Calculated properties

O12 S3 Sn2 (space group P-1), oxygen vacancy, 2i site at (0.32, 0.39, 0.86) by hybrid DFT (HSE06) (remark: From another starting structure this defect rearranged the whole cell, so a lower form exists, its energies are upper limits, and its levels may be wrong) -> ε(0/+2) − Ev 0.78 eV, Ec − ε(0/+2) 3.84 eV
LiZn(CO3)(OH) (space group Pmn21), Zn on Li's site by hybrid DFT (HSE06) -> ε(-1/+1) − Ev 4.89 eV, Ec − ε(-1/+1) 1.03 eV
Hf1 O1 S1 (space group P213), niobium-on-hafnium substitution by r²SCAN with HSE06 band edges -> ε(0/+1) − Ev 2.13 eV, Ec − ε(0/+1) 1.88 eV, ε(-1/0) − Ev 2.59 eV, Ec − ε(-1/0) 1.42 eV
Ca2Ge7O16 (space group P-4b2), Sb on Ge's site, site 8i at 0.07 0.19 0.49 by r²SCAN with HSE06 band edges (remark: further charges may be stable) -> ε(-1/+1) − Ev 3.73 eV, Ec − ε(-1/+1) 1.33 eV